Calculated properties

1. Ba2Pb2P2O [I4/mmm]: GGA-PBEsol E_form -0.9 eV per atom
2. ScAs3Se6 [R3m]: SCAN (remark: doubtful: it includes the strain energy of another functional's geometry) E_form -0.5 eV per atom
3. ZnSiAs2 [R3m], +1% biaxial strain in the (11-20) plane: GGA-PBEsol lowest Γ-point phonon frequency excluding acoustic modes (imaginary reported as negative) 62.16 cm⁻¹
4. Al2In2P3Sb [Pmm2]: MGGAC calculated energy gap 1.6 eV